Calculated properties

SiO adsorbed on Al-terminated Al3Ti(110) / RPBE//rev-vdW-DF2 (remark: the same calculation in rev-vdW-DF2 missed its lab check on binding energies; some starts fell apart, so it may be short-lived) / G_ads (harmonic), 10 Pa, 200 °C -0.66 eV / G_ads (harmonic), 10 Pa, 300 °C -0.41 eV / G_ads (harmonic), 10 Pa, 400 °C -0.16 eV
P in place of one Ti atom 1.0 Å below the Si-terminated C49-TiSi2(021) surface, axes a < c < b, P relaxes off the site / rev-vdW-DF2 (remark: the real surface would probably be partly covered by its own adatoms; metastable, as the impurity lies lower away from the site) / P height above the topmost atoms of the clean surface 0.77 angstrom / off-center displacement of P 1.84 angstrom / distance from the phosphorus atom to its nearest silicon neighbor 2.34 angstrom / partial charge on P from Bader analysis -0.87 e / largest shift in a host atom's position 0.43 angstrom
CH₂CCHCCH₂/PtSi(011), Si-terminated, axes b < a < c / rev-vdW-DF2 / q_Bader(ads) -1.35 e / work function change upon adsorption at one adsorbate per 1.58 nm² -0.32 eV / highest harmonic vibrational frequency of the adsorbate 3106 cm⁻¹
beta-gallia [#12], N at the O position (NO), charge +2, spin 1/2, on the O site with 3 Ga at a mean 1.91 Å, about C1 symmetry, nucleus: Ga with 3 O at 1.81 to 1.84 Å and 1 N at 1.95 Å, 1.95 Å from the atom with the most spin / DFT-HSE06 (remark: the isotropic part lacks core polarization) / ⁶⁹Ga principal hyperfine coupling constant (smallest in magnitude) -79.9 MHz / intermediate-magnitude principal value of the ⁶⁹Ga hyperfine tensor -87.4 MHz / ⁶⁹Ga A-tensor eigenvalue of largest magnitude -91.8 MHz
adsorption of SiH₄ on Ta-terminated θ-TaN(0001) (bare), coverage 1.12 per nm², intact / RPBE (remark: the surface is metastable, as it has a lower form; at best metastable, as a reacted form is lower in r2SCAN+rVV10) / shortest bond from adsorbate Si to surface Ta 2.58 angstrom
2-atom copper cluster on the (111) surface of iridium, lowest form found, unreacted with the surface / RPBE (remark: the same calculation in r2SCAN+rVV10 missed its lab check) / E_b/n relative to isolated adatoms (positive = attractive) 0.05 eV / reaction energy for cluster(N) → cluster(N−1) + isolated adatom, all adsorbed 0.10 eV / energy per atom above the bulk-metal reference 0.24 eV / E_b = (E_slab + n E_atom − E_cluster/slab)/n 2.80 eV
NiCl2(10-14), ligand transfer Cl* + HCOOH → HCOO* + HCl, which hands HCOO to a top Ni atom (originally bonded to 5 Cl), 1.44 nm² cell / transition-state theory on RPBE//r²SCAN+rVV10 (remark: r2SCAN+rVV10 missed its lab check on barriers; a lower path may exist; the products lie above the transition state) / log10 of the rate per vacant site in s⁻¹ for barrier crossing from the gas phase, 1 Torr and 150 °C -10.8 / log10 of the rate per vacant site in s⁻¹ for barrier crossing from the gas phase, 1 Torr and 250 °C -8.5 / log10 of the rate per vacant site in s⁻¹ for barrier crossing from the gas phase, 1 Torr and 350 °C -7.0 / log10 of the surface reaction rate constant in s⁻¹ at 150 °C, from the adsorbed state -1.7 / log10 of the surface reaction rate constant in s⁻¹ at 250 °C, from the adsorbed state 1.1 / log10 of the surface reaction rate constant in s⁻¹ at 350 °C, from the adsorbed state 3.0
CH₂NH₂* → CHNH₂* + H* on Mo(111) / r²SCAN+rVV10//rev-vdW-DF2 (remark: the same calculation in rev-vdW-DF2 missed its lab check) / forward barrier E_a,fwd, referenced to the adsorbed reactant 0.69 eV
the reaction SiI2OC(CH3)(CHC(CH3)(O))* → acac* + SiI2* on Ni/Si-terminated NiSi(111), acac: acetylacetonate / harmonic transition-state theory on optB88-vdW//rev-vdW-DF2 (remark: the same calculation in rev-vdW-DF2 missed its lab check on barriers) / lg(k_fwd/s⁻¹) at 200 °C 4.7 / lg(k_fwd/s⁻¹) at 300 °C 6.3 / lg(k_fwd/s⁻¹) at 400 °C 7.4
intact H₂ molecule in the interstitial space of amorphous In–Ga–Zn oxide (In/Ga/Zn = 2/2/1), mean over sites beside voids / r²SCAN + transition-state theory (remark: a learned potential made the glass; not checked against measurements) / log₁₀(k/s⁻¹), H₂ to M–H + hydroxyl via the lowest barrier, charge state 0, 100 °C 3.8 / log₁₀(k/s⁻¹), H₂ to M–H + hydroxyl via the lowest barrier, charge state 0, 250 °C 6.2 / log₁₀(k/s⁻¹), H₂ to M–H + hydroxyl via the lowest barrier, charge state 0, 400 °C 7.5
gaseous SiCl, name: chlorosilylidyne radical / PBE0-D3(BJ)//ωB97X-D3(BJ) (remark: this method's mean absolute error is over its lab check's limit) / electron affinity (adiabatic) 1.30 eV
H_O in low-density a-InGaZnO₄ (5.24 g/cm³), charge 0, with H bonded to Zn at 1.56 Å, Zn at 1.99 Å, and 2.50 Å from the nearest O / DFT-r2SCAN (remark: a learned potential made the glass) / Q_B(H) -0.37 e
a Si dangling bond (backed by three O) near the interface of SiO2 on Si(001) (model 2), 2.6 Å into the amorphous SiO2 from interface 1, total charge 0, reaction: among the atoms of Si• + HCl, a step that breaks H-Cl and Si-H and forms Si-H and Si-Cl / LC-ωPBE (remark: one path at one site in one model; a more direct path may be much lower; the dangling bond's spin starts on another atom; not checked against measurements) / E_a,fwd 1.12 eV / activation energy for the reverse reaction, E_a,r 0.97 eV
hydroxylated (0001) surface of α-Al₂O₃ with a bridging OH density of 15.3 nm⁻², C atom (bonded to 3 H and B; one of 3 alike) of intact adsorbed BMe3, coverage 0.73 per nm² / HSE06 ΔSCF on r²SCAN+rVV10 geometries (remark: not checked against measurements) / core-level C 1s binding-energy shift (relative to C bonded to 3 H and B in gaseous BMe3) -2.01 eV
reaction MoCl₂(CO)₂(g) + e⁻ → MoCl(CO)₂(g) + Cl⁻(g) / r²SCAN-D4//ωB97X-D3(BJ) (remark: not checked against measurements; a ground state's spin is unsure) / thermochemical onset at 0 K 0.63 eV
Ti(NH)I adsorbed on TiN(100) exposing both N and Ti atoms / optB88-vdW//rev-vdW-DF2 (remark: the same calculation in rev-vdW-DF2 missed its lab check) / formation energy relative to Ti(s), HI(g), NH₃(g) and H₂(g) -2.71 eV
gas-phase dissociative ionization e⁻ + InMe(O2CH) → In(O2CH) + CH3⁺ + 2 e⁻ / PBE0-D3(BJ)//ωB97X-D3(BJ) (remark: not checked against measurements) / thermochemical onset at 0 K 10.73 eV
interstitial O in a stack of orthorhombic Hf0.5Zr0.5O2 between W(001) electrodes with 6.0 more O per nm², in the electrode's outer plane at interface 2, 7.5×10¹³ per cm² / LAK (remark: one site in one model) / charge state of the O atom by Bader charge partitioning -1.28 e
bare (111) face of copper, reaction HfCp(NMe2)3 → C11H22HfN3* + H* (by C-H scission; HfCp(NMe2)3 = (cyclopentadienyl)tris(dimethylamido)hafnium) at a full inhibitor layer of trichloro(propyl)silane (bound by Si(nPr)Cl3 → SiC3H7Cl2* + Cl*; 2.0 per nm²), less one molecule per cell,, 1.48 nm² cell, gas at 10 Pa / transition-state theory on r²SCAN+rVV10 (remark: not checked against measurements; an unconfirmed saddle; the inhibitors move aside, over an unknown barrier; with estimated vibrations) / Arrhenius activation energy referenced to the adsorbed state at 250 °C 0.59 eV / log10 A (s⁻¹), reaction from the adsorbed state, 250 °C 12.7 / log10[k(250 °C)/s⁻¹] for the adsorbed precursor state reacting 7.0 / lg(k_rev/s⁻¹), T = 250 °C 11.3 / log10 of the fraction of impinging molecules that react at 250 °C 0.0
oxygen interstitial defect in amorphous In-Ga-Zn oxide of metal composition In:Ga:Zn = 4:1:1, at a site where it rests at charge 0 as a peroxide ion, with O bonded to In at 2.16 Å, In at 2.18 Å, and O bonded to Zn at 2.07 Å, In at 2.32 Å, In at 2.40 Å / HSE06 (relaxed in HSE06) (remark: a learned potential made the glass; not checked against measurements, and a related check on crystals missed; the RPA puts such levels lower in energy; one site in one model) / E_c − ε(2-/0) 0.95 eV
intermediate INT1 of aqueous-phase Si–N bond scission by H₂F₃⁻ in the Si3N4 model cluster Si(NHSiH₃)₂F-NHSiH₃, 3 further explicit waters, etchant at 1 mol/L, associative path; at this point: adduct / B3LYP-D4/C-PCM / Si–N_LG distance (LG: leaving group) 1.736 angstrom
an intermediate of the gas-phase ligand exchange RhF6 + Al(CH3)3 → Rh(CH3)F5 + Al(CH3)2F, quartet, whose only reacting bonds are the old Rh-F and the new Al-F / PW6B95-D3(BJ)//ωB97X-D3(BJ) (remark: not checked against measurements) / ΔH(298 K) relative to separated reactants -374.5 kJ mol⁻¹
O at an interstitial site in amorphous In-Zn oxide (In:Zn = 2:1 at. ratio), at a site where it rests at charge 0 as a peroxide ion, with O bonded to In at 2.21 Å, In at 2.27 Å, In at 2.27 Å, and O bonded to In at 2.09 Å, In at 2.36 Å, In at 2.64 Å / DFT-r2SCAN (remark: a learned potential made the glass; not checked against measurements, and a related check on crystals missed; a single hole may be bound too weakly; one site in one model) / effective electron correlation energy (U) -0.21 eV
the reaction Mo(HCl)(NH2)Cl3* → Mo(NH2)Cl3* + HCl* on Mo/N-terminated β-Mo2N(001) / r²SCAN+rVV10//rev-vdW-DF2 (remark: this method puts whole depositions too far uphill; may include the slab's own magnetism) / reaction energy at infinite separation of the adsorbed species -0.07 eV
CH₂* on Si-terminated HfSi(210) (cell axes b < c < a) / rev-vdW-DF2 (remark: this method missed its lab check) / E_form using CH₄ gas and H₂ gas as references 0.56 eV
diamond cubic elemental silicon [#227], Ge–vacancy pair (VSi–GeSi), in the lowest form on its migration path / DFT-HSE06 (remark: a rival form or path lies close; the same calculation in r2SCAN missed its lab check) / V_rel (q = 0) -20.4 Å^3
substitutional N on the O site plus added F near the a-SiO₂/a-InGaZnO₄ heterointerface (interface model 2), 6.4 Å into the amorphous InGaZnO4 from interface 1 / HISS (remark: one site in one model; shallow levels aren't counted; a nearby site is lower; a lower state of another sort isn't counted; includes a wider rearrangement of the stack; its depth differs with its charge) / energetically favored charge state with the Fermi level at the top of the valence band of amorphous InGaZnO₄ 4 e / q(E_F = E_CBM), a-InGaZnO₄ -2 e
gaseous PtCl(CO), name: carbonylchloroplatinum / ωB97X-D3(BJ) / zero-point energy correction 0.258 eV / harmonic wavenumber of the lowest-frequency vibration 83 cm⁻¹ / highest harmonic frequency 2197 cm⁻¹
amorphous Ga-Zn oxide (Ga:Zn = 2:1), O atom (bonded to 2 Ga and 1 Zn; 2.46 Å from the defect) at an O vacancy (charge +2; the missing O was bonded to 3 Ga; nearest metals Ga at 2.4 Å, Ga at 2.5 Å, Ga at 2.6 Å, Ga at 2.8 Å and Zn at 3.0 Å) / HSE06 on r²SCAN geometries (remark: such values missed their lab check; a learned potential made the glass; includes a lasting rearrangement of the glass) / C_Q (e²qQ/h) of ¹⁷O 5.11 MHz
bare Pt(111), HfI4 adsorbed, 1.07 nm² cell / optB88-vdW//r²SCAN+rVV10 (remark: not checked against measurements; its electronic state is in doubt) / ΔE_ads for the molecularly adsorbed state (negative = stable) -3.62 eV
complexation equilibrium VO₂(H₂O)₄⁺ + C₂H₄O₂ = VO₂(C₂H₄O₂)(H₂O)₃⁺ + H₂O in aqueous medium, ligand, in any protonation state: acetate / LC-ωPBE-D3(BJ)/SMD//B3LYP-D4 with no outer waters (remark: not checked against measurements, and ωB97M-V/SMD's mean absolute error on binding constants is 8.1 log units) / log K value for the reaction at 25 °C -0.3
amorphous In-Ga-Zn oxide (In:Ga:Zn = 3:1:2), In atom (bonded to 5 O at 2.04 to 2.34 Å), defect-free, quenched sample 7 / r²SCAN with semicore states (remark: such values missed their lab check, which had only other elements; a learned potential made the glass) / ¹¹⁵In quadrupolar coupling constant C_Q -398 MHz